NdBr2Cl in Pm, #6; DD-r2SCANH (remark: 4f levels left out); excess of the least direct gap over the band gap by DD-r2SCANH: 0.00 eV